According to PET-OMAD-S (machine-learned potential), NiCu₃Ag₂ in P3̄m1, trigonal (uniaxial [0001] strain of -1%) has a volume of 13 A^3/atom.